Calculated properties

SrRhBi [P21/m], (010) surface, 11.3 Å film | PBEsol | γ_surf 0.95 J/m^2
Sc3GaO6 [R-3] | TM | computed largest gap near EF 4.505 eV | computed highest occupied to lowest unoccupied eigenvalue gap 4.505 eV